{"compound": "Pt3Ni4", "space_group": "R-3m", "system": "(11-20) surface, 5.3 Å film", "method": "DFT (PBEsol)", "DOS near E_F (about ±0.2 eV) [states/eV per atom]": 1.914, "spin polarisation in the vicinity of the Fermi level [%]": -56.87, "largest local spin magnetic moment μ_spin [Bohr magnetons]": 0.839}
{"compound": "NiCuSn₆", "space_group": "R3̄", "system": "Co-on-Ni substitution (Co_Ni), 1 in 4", "method": "DFT (PBEsol)", "DOS near E_F (about ±0.4 eV) [states/eV per atom]": 0.469}
{"compound": "Fe2B", "space_group": "I4/mcm", "system": "Ti substituting for Fe, 1 in 16", "method": "DFT (r2SCAN)", "remark": "doubtful", "DOS near E_F (about ±0.4 eV) [states/eV per atom]": 0.494, "spin polarisation in the vicinity of the Fermi level [%]": -36.38, "net spin magnetisation per cell [Bohr magnetons]": 32.43, "largest local spin magnetic moment μ_spin [Bohr magnetons]": 2.574}
{"compound": "(010) Cs₂SrZn₂Se₄ surface", "space_group": "C2/m", "system": "4.2 Å film", "method": "MS0", "VBM depth below vacuum [eV]": 4.46}